| Compound | Space group | Functional | Calculated bandgap [eV] |
|---|---|---|---|
| calcium barium hafnium oxide (CaBaHf2O6) | Amm2 | GW (G0W0@PBE) | 5.44 |